Simulation summary

| Compound | Space group | Case | Theory | Result |
|---|---|---|---|---|
| Zn2CdHgSe4 | P-42m | - | DFT-PBE | density 5.891 g/cm³; mean distance to the nearest neighbour 2.549 Å; lattice constant a 5.950 Å; lattice constant c 6.047 Å; mean distance from Zn to its 4 nearest neighbours 2.505 Å; mean distance from Hg to its 4 nearest neighbours 2.694 Å |
| triclinic Sb$_4$As$_3$Br$_3$ | P-1, no. 2 | Cl$_\text{Br}$ defect (next to 6 Sb), 1 in every 9 substituted | PBE+D3(BJ) | density of states within about 0.4 eV of the Fermi level 0.193 states/eV per atom |